DFT results

Calculations on ZnIn₂Te₂Se₂ in C2, no. 5 with SevenNet-0 (machine-learned potential) yield a wavenumber of the lowest-lying optical phonon at the Brillouin zone centre (negative if imaginary) of 50.26 1/cm.
With DFT-r2SCAN, we obtain for RbLi₂YCl₆ in R3̄, no. 148 (applied [0001]–[11̄00] shear of +1.8%) a wavenumber of the lowest-lying optical phonon at the Brillouin zone centre (negative if imaginary) of 45.83 1/cm.
With PET-OMAD-S (machine-learned potential), we obtain for Sr₂Cu₂Ga in Immm, no. 71 a wavenumber of the lowest-lying optical phonon at the Brillouin zone centre (negative if imaginary) of 90.96 1/cm.
Calculations on Y2LuAlO in P4/mmm (at 15 GPa) with DFT-PBEsol yield a wavenumber of the lowest-lying optical phonon at the Brillouin zone centre (negative if imaginary) of 135.1 1/cm.
Calculations on NaBaZr₂O₆ in P4/mmm, no. 123 with DFT-PBEsol yield a wavenumber of the lowest-lying optical phonon at the Brillouin zone centre (negative if imaginary) of -54.64 1/cm.
Calculations on ReRhCoSi in F4̄3m, no. 216 with MACE-MPA-0 (machine-learned potential) yield a wavenumber of the lowest-lying optical phonon at the Brillouin zone centre (negative if imaginary) of -63.42 1/cm.
Calculations on CsMg3ZnPAs2 in Pmm2 with DFT-PBEsol (remark: doubtful: two programs disagree under PBEsol) yield a wavenumber of the lowest-lying optical phonon at the Brillouin zone centre (negative if imaginary) of 16.25 1/cm.
Calculations on Pt₃IrSi₂ in P4̄m2, no. 115 with DFT-HSE06 yield a wavenumber of the lowest-lying optical phonon at the Brillouin zone centre (negative if imaginary) of 95.79 1/cm.